Simulation summary

We ran LDA on zinc-blende SiGe (space group F4̄3m, no. 216) (+2% [111] uniaxial strain, lateral dimensions fixed) (remark: doubtful: the k-points may have missed a band edge, or a crossing of bands) and found that its electron band mass is 0.28 mₑ.
We ran GLLB-SC on cubic perovskite CaSnO₃ (space group Pm3̄m, no. 221) (at 1.5 gigapascals) and found that its electron band mass is 0.28 mₑ.
When GaB3N2P2 (space group P3m1) is calculated with PBE, the electron band mass is 0.35 mₑ.
We ran PBE+D3(BJ) on PbMgSSe (space group P-6m2) and found that its electron band mass is 0.39 mₑ.
When CsRbTeI₆ (space group F4̄3m, no. 216) (under uniaxial strain of +3% in the [001] direction) is calculated with LDA, the electron band mass is 0.20 mₑ.
We ran PBEsol on ZrNb₂Si₃O₁₂ (space group P1, no. 1) (remark: doubtful) and found that its electron band mass is 4.46 mₑ.
When AuCu₂I₃ (space group P3m1, no. 156) is calculated with PBEsol, the electron band mass is 0.10 mₑ.
When PbGeTi₂O₆ (space group P4/mmm, no. 123) is calculated with PBEsol (remark: doubtful), the electron band mass is 0.63 mₑ.
We ran LDA on HfSn₂GeO₈ (space group Cmm2, no. 35) (under uniaxial strain of -1.5% in the [100] direction) and found that its electron band mass is 0.29 mₑ.
We ran PBE+D3(BJ) on SbSBr (space group Pnma) (+2% biaxial strain in the (010) plane) (remark: doubtful: the k-points may have missed a band edge, or a crossing of bands) and found that its electron band mass is 0.39 mₑ.
When WMoTe₄ (space group Pmmn, no. 59) (under uniaxial strain of +1.5% in the [001] direction) is calculated with rVV10 (remark: doubtful), the electron band mass is 0.60 mₑ.
When Zn5S4Se (space group R3m) is calculated with r²SCAN+D4, the electron band mass is 0.18 mₑ.